Q: What does r²SCAN give for an O atom (bonded to 1 In, 2 Ga and 1 Zn; 2.70 Å from the defect) at interstitial H (charge +1; as a hydroxyl; nearest metals Zn at 2.3 Å, Ga at 2.4 Å, Zn at 2.8 Å, Zn at 2.9 Å and Zn at 3.1 Å) in a-InGaZnO₄ (low density, 5.53 g/cc) (remark: not checked against measurements; a learned potential made the glass; without the cell's charged background, about 0.2 eV higher per unit of positive charge; with the core hole its sign may differ)?
A: The initial-state O 1s core-level binding energy shift relative to the O average in the defect-free film is 0.43 eV and the defect-induced initial-state shift in the O 1s binding energy of the same atom is 0.08 eV.